{"compound": "RuPt2Au", "space_group": "R-3m", "system": "(11-20) surface, 4.1 Å film", "method": "r²SCAN", "work function [eV]": 5.24}
{"compound": "Mo-Ir compound MoIr2", "space_group": "Pnma, No. 62", "system": "(100) surface plane, 9.5 Å slab", "method": "GGA-PBEsol", "work function [eV]": 4.99}